Simulation summary

Compound; Space group; System; Method; Combined contribution of all iridium atoms to the net spin magnetisation [electrons]; Combined contribution of all oxygen atoms to the net spin magnetisation [electrons]; Combined contribution of all titanium atoms to the net spin magnetisation [electrons]
rutile TiO2; P4_2/mnm; iridium replacing titanium, q = +1, S = 1, near-D2h (mmm) point group; PBEsol on HSE06 geometries; 0.96; 0.95; 0.08